First-principles data

According to r²SCAN+SOC, an In5NAs3Sb(11-20) slab [#160] (6.3 Å film) has a calculated band gap E_g of 0.70 eV.
According to B3PW91, Ba6ZrO8 [#225] has a calculated band gap E_g of 4.47 eV.
According to HSE06, LaNi4Zn2 [#139] has a calculated band gap E_g of 0.00 eV.
According to PBEsol+DMFT, a Ru2Ir2CuAl3(11-20) slab [#166] (4.2 Å film) has a calculated band gap E_g of 0.00 eV.
According to HISS, RuCo2Ni2RhAl6 [#25] has a calculated band gap E_g of 0.00 eV.
According to HSE12s, a MgB4(001) slab [#62] (7.4 Å film) has a calculated band gap E_g of 0.18 eV.
According to LDA, Au5Ag4Al [#123] has a calculated band gap E_g of 0.00 eV.
According to HSE06, a K2Li2HfSe4(010) slab [#12] (6.0 Å film) has a calculated band gap E_g of 1.46 eV.